r2SCAN+rVV10 run on vacuum-separated HfO2 (110) slab containing 7 cation layers and constructed from the monoclinic structure (space group P21/c), no adsorbates (remark: not checked against measurements) finished: mean nearest-neighbor cation–anion distance in cation layer 7 from the face with higher E_vac = 2.063 angstrom
r2SCAN+rVV10 run on isolated slab with 8 metal-atom layers built from bulk ferroelectric Pca21 Hf0.5Zr0.5O2 in the (101) orientation, [001] polar axis, layer-by-layer Hf/Zr ordering, biaxial strain ε = +1.5%, adsorbate-free (remark: not checked against measurements; it may have no barrier to the lower form; only metastable) finished: bond length averaged over cation layer 7 counting inward from the face toward which the polarization points = 2.107 angstrom, bond length averaged over cation layer 8 counting inward from the face toward which the polarization points = 2.049 angstrom
r2SCAN+rVV10 run on isolated slab with 8 metal-atom layers built from bulk ferroelectric Pca21 ZrO2 in the (110) orientation, polar axis along c, 3 O per surface replaced by 2 F each, per 37 Å² cell (remark: not checked against measurements; it may have no barrier to the lower form; only metastable) finished: mean nearest-neighbor cation–anion distance in cation layer 7 from the face with higher E_vac = 2.130 angstrom, mean nearest-neighbor cation–anion distance in cation layer 8 from the face with higher E_vac = 2.061 angstrom